DFT results

According to r2SCAN on r2SCAN+rVV10 geometries, a substrate-free Hf<sub>0.5</sub>Zr<sub>0.5</sub>O<sub>2</sub> film with a thickness of 6 cation layers, cut parallel to the (010) plane of the polar Pca21 crystal (polar along c, Hf and Zr ordered in alternate layers, after adsorption of 2 HCl on each face of the 27 Å² cell) (remark: not checked against measurements; the bare film is only metastable) has a ΔE<sub>ads</sub> per HCl vs. the bare slab (exothermic if negative) of -1.835 eV.

According to LDA on r2SCAN+rVV10 geometries, a substrate-free HfO<sub>2</sub> film with a thickness of 5 cation layers, cut parallel to the (111) plane of the polar Pca21 crystal (polar axis ∥ c, 1 × (O → N at the P+ surface, O → F at the P− surface)/45 Å²) (remark: not checked against measurements) has an energy change from the bare film (per pair of charges put on the faces, taking up HF and NH3 and giving off H2O, negative if favorable) of -0.111 eV and an E<sub>vac</sub> at the face with positive polarisation charge referenced to E<sub>vac</sub> at the face with negative polarisation charge of -0.31 eV.